Calculated properties

- GeMoO4 [I41md], (101) surface: r²SCAN surface energy 0.92 J/m²
- NaEr4Ge4 [Pnma], (111) surface: r²SCAN surface energy 1.16 J/m²
- (141)-oriented Rb4PbP2Se8 surface [Ibam, orthorhombic]: r2SCAN+rVV10 (remark: perhaps lowered by a distortion) surface energy 0.32 J/m²
- Sc2GaP [Cmcm], (010) surface: r2SCAN+rVV10 surface energy 1.16 J/m²
- MnFe4Si3 [Amm2], (001) surface: r²SCAN surface energy 2.03 J/m²
- (131)-oriented Ta3SiC surface [Cmcm, orthorhombic]: r²SCAN surface energy 2.46 J/m²
- (010)-oriented Zn3SeS2 surface [Cc, monoclinic]: r2SCAN+rVV10 surface energy 0.61 J/m²
- (001)-oriented Fe5Ge2B surface [I4/mcm, tetragonal]: r²SCAN surface energy 1.27 J/m²
- (100)-oriented K2MnSe2 surface [Ibam, orthorhombic]: r²SCAN surface energy 0.31 J/m²
- Mn6AlSi [P4/mmm], (112) surface: r²SCAN surface energy 1.76 J/m²
- (0001)-oriented Sc2Ni3Be surface [R-3m, rhombohedral], no spin: r²SCAN surface energy 1.87 J/m²
- (111)-oriented Hf2PdSb3 surface [P-4m2, tetragonal]: GGA-PBEsol surface energy 1.13 J/m²